First-principles data

According to DFT-HSE06, La2HfO2 (lanthanum hafnium oxide) (I4/mmm) has a density of states within about 0.2 eV of the Fermi energy of 0.718 states/eV per atom.
According to r²SCAN+D3(BJ), TiHf4S5Se5 (P3m1) ((0001) in-plane biaxial strain of -1%) has a volume per atom of 22.8 Å^3/atom.
According to SOGGA, ZrTiNbSb (zirconium titanium niobium antimonide) (I4/mmm) has an enthalpy of formation of -0.41 eV atom⁻¹.
At the DFT-PBEsol level, WFeNi6 intermetallic (P4/mmm) shows a volume per atom of 11.1 Å^3/atom.